DFT results

PBEsol0 gives BaSrZr<sub>2</sub>O<sub>6</sub> (#31) (remark: doubtful: it includes the strain energy of another functional's geometry) a ΔH<sub>mix</sub> relative to SrZrO<sub>3</sub> (Pnma) and BaZrO<sub>3</sub> (Pnma) of 11.04 meV atom⁻¹.
GGA-PBE gives BaSr<sub>3</sub>Zr<sub>4</sub>O<sub>12</sub> (#6) a ΔH<sub>mix</sub> relative to SrZrO<sub>3</sub> (Pnma) and BaZrO<sub>3</sub> (Pnma) of 9.296 meV atom⁻¹.